First-principles data

Q: What does r2SCAN+rVV10 give for TlTbP₂Se₆ in #4?
A: The n-type DOS effective mass is 1.5 mₑ, the NC (300 K) is 4.4e+19 cm⁻³, the splitting between the lowest and second-lowest conduction bands is 0.34 eV, the hole effective mass is 1.1 mₑ, the DOS effective mass m*_DOS (holes) is 1.3 mₑ and the effective density of states in the valence band at 300 K is 3.5e+19 cm⁻³.

Task: estimate the r²SCAN result for YAgAs2 in P4/nmm.
Answer: C_abs/V of a small sphere in water (400–700 nm) 18 μm²/μm³ and C_abs/V of a small sphere in water (700–1350 nm) 6.9 μm²/μm³

Q: What does r²SCAN give for Zr₄GaGe in #97?
A: The bare intraband plasma frequency ħω_p is 3.65 eV, the minimum unscreened plasma energy over polarizations is 3.28 eV, the lowest plasmon energy is 16.78 eV, the solar absorptance at zero transmittance is 45 %, the luminous transmittance of a 10 nm thick film is 27 % and the hyperbolic bandwidth is 0.00 eV.

Q: What does r²SCAN give for Mn2Pd3Au2 in C2/m?
A: The maximum ρλ over the transport axes is 21.6 ×10⁻¹⁶ Ω m².

Q: What does r²SCAN give for CaNiRuB₂ in #119?
A: The absolute value of eQV_zz/h at the nickel nucleus is 8.81 MHz, the frequency of the uppermost Ni NQR line is 4.41 MHz, the principal component of the electric field gradient at the ruthenium site is 9.33 ×10²¹ V/m², the EFG asymmetry parameter η at the Ru site is 0.00, the absolute value of eQV_zz/h at the ruthenium nucleus is 104 MHz and the frequency of the uppermost Ru NQR line is 31.1 MHz.

Task: estimate the r2SCAN+U result for CoHPO₄·H₂O in #148.
Answer: effective density of states in the valence band at 300 K 7.3e+20 cm⁻³, splitting between the top valence band and the next same-spin band 0.00 eV and absolute energy difference between the majority- and minority-spin VBMs 0.01 eV

Q: What does r²SCAN give for MgSn(AsO₄)₂ in #12?
A: The bulk modulus B0 is 78 GPa.

Q: What does r²SCAN give for MoCoNi14 in Amm2?
A: The mean atomic volume is 10.8 A^3/atom.

Q: What does r²SCAN give for HoCoGe in #62?
A: The maximum ρλ over the transport axes is 29.8 ×10⁻¹⁶ Ω m².

Task: estimate the r²SCAN result for ScPtCu₂ in #59.
Answer: minimum platinum–copper bond distance d_min 2.61 Å and minimum scandium–platinum bond distance d_min 2.67 Å

Task: estimate the r2SCAN+rVV10 result for K₂IrBr₄F₂ in #12.
Answer: magnetic moment per atom 0.00 μ_B/atom

Q: What does r2SCAN+rVV10 give for Sn₂SeS in #26?
A: The shear modulus of elasticity is 20.7 GPa, the elastic modulus is 51.0 GPa, the lateral contraction ratio ν is 0.23, the mass per unit volume is 5.57 g/cm3, the incompressibility K is 29.8 GPa and the universal anisotropy factor AU is 1.6.

Q: What does r²SCAN give for Au₈Zn₂Si in #8?
A: The average QTAIM charge of Au is -0.30 e, the average QTAIM charge of Zn is 0.68 e and the average QTAIM charge of Si is 1.00 e.

Q: What does r²SCAN give for Hf4BN2 in Cmcm?
A: The L* is 75, the a* is 3, the b* coordinate in CIELAB colour space is 8 and the metric chroma C*ab is 8.

Task: estimate the r2SCAN+rVV10 result for C₁₆H₁₀Br₂F₄N₆O₂ in #2.
Answer: computed band gap 2.76 eV

Q: What does r2SCAN+rVV10 give for C₁₇H₁₅ClO in #2?
A: The conduction-band effective mass at 8° to the b direction is 2.8 mₑ, the effective electron mass at 20° to the ab-plane normal is 9.8 mₑ and the electron m* at 19° relative to the a axis is 25 mₑ.